Computed values

LaPdAs(11-20) surface (P63/mmc), 8.7 Å film by DFT-PBEsol → E_surf 1.29 J/m²
Ti6C3N2 (C2/m), (110) surface, 8.7 Å film by PET-OMat-S (machine-learned potential) → E_surf 2.44 J/m²
TiAuAl(11-20) surface (P63/mmc), 6.6 Å film by DFT-PBEsol → E_surf 1.74 J/m²
Y2HfO5(001) surface (Cmcm), 16.1 Å film by DFT-r2SCAN → E_surf 1.45 J/m²
Ba3SiCl2(100) surface (Immm), 7.0 Å film by DFT-r2SCAN → E_surf 0.56 J/m²
Ni2MoGe3 (Pmc21), (110) surface, 9.8 Å film by BEEF-vdW (remark: doubtful: it includes the strain energy of another functional's geometry) → E_surf 1.69 J/m²
Rh3Cu(11-20) surface (R-3m), 6.7 Å film by BEEF-vdW (remark: doubtful: it includes the strain energy of another functional's geometry) → E_surf 2.18 J/m²
NaHS (R3m), (11-20) surface, 19.9 Å film by DFT (LDA) (remark: doubtful: it includes the strain energy of another functional's geometry) → E_surf 0.33 J/m²
FeCo4Ni3(11-20) surface (R3m), 6.1 Å film by DFT-PBEsol → E_surf 2.80 J/m²
SrAl(10-10) surface (P63/mmc), 11.6 Å film by PET-MAD-S 1.6 (machine-learned potential) → E_surf 0.88 J/m²
LuYO4(010) surface (Cm), 7.3 Å film by DFT-PBEsol → E_surf 1.42 J/m²
CaAg2In(10-10) surface (P63/mmc), 8.2 Å film by DFT-PBEsol → E_surf 1.04 J/m²
MgRh2Zn3(010) surface (P21/m), 8.1 Å film by DFT-r2SCAN → E_surf 1.60 J/m²
Sc2Hf3N4(10-11) surface (P-3m1), 8.1 Å film by HSE12s (remark: doubtful: it includes the strain energy of another functional's geometry) → E_surf 2.37 J/m²
TiTaNbRh (F-43m), (110) surface, 8.9 Å film by MACE-MPA-0 (machine-learned potential) → E_surf 2.19 J/m²
MgAg3ZnGa(100) surface (P21/m), 14.8 Å film by DFT-PBEsol → E_surf 1.08 J/m²
RbAg3Te2(110) surface (C2/m), 8.7 Å film by DFT-PBEsol → E_surf 0.29 J/m²
CoPt2Ni2(11-20) surface (R3m), 6.6 Å film by MACE-MPA-0 (machine-learned potential) → E_surf 2.12 J/m²
HgTl (Pm-3m), (110) surface, 13.3 Å film by LDA (VWN) (remark: doubtful: it includes the strain energy of another functional's geometry) → E_surf 0.38 J/m²
Co2Pt3Ni(0001) surface (P-3m1), 12.9 Å film by DFT-r2SCAN → E_surf 1.19 J/m²
Mg6Sn5Bi(001) surface (Immm), 21.7 Å film by r2SCAN+D3(BJ) → E_surf 0.67 J/m²
Ta2NbW2Mo4(100) surface (C2/m), 6.4 Å film by DFT-PBEsol → E_surf 3.61 J/m²
MoCu(101) surface (P4/mmm), 8.7 Å film by DFT-PBEsol → E_surf 2.36 J/m²
magnesium carbodiimide(10-10) surface (R-3m), 7.5 Å film by SCAN+rVV10 (remark: doubtful: it includes the strain energy of another functional's geometry) → E_surf 1.67 J/m²